{"compound": "6H-barium ruthenate", "method": "r²SCAN", "average phonon frequency of the Ba atoms [cm^-1]": 100, "average phonon frequency of the Ru atoms [cm^-1]": 237, "average phonon frequency of the O atoms [cm^-1]": 366}
{"compound": "Nb3Br8 (triniobium octabromide)", "space_group": "P-3m1", "method": "r²SCAN+rVV10", "average phonon frequency of the Nb atoms [cm^-1]": 206, "average phonon frequency of the Br atoms [cm^-1]": 138}
{"compound": "BiMgSr2Sb", "space_group": "Cmc21", "method": "r²SCAN+rVV10", "average phonon frequency of the Sr atoms [cm^-1]": 102, "average phonon frequency of the Mg atoms [cm^-1]": 209, "average phonon frequency of the Bi atoms [cm^-1]": 70, "average phonon frequency of the Sb atoms [cm^-1]": 101}
{"compound": "VNiO3", "space_group": "P-1", "method": "r²SCAN+U", "average phonon frequency of the Ni atoms [cm^-1]": 221, "average phonon frequency of the V atoms [cm^-1]": 315, "average phonon frequency of the O atoms [cm^-1]": 457}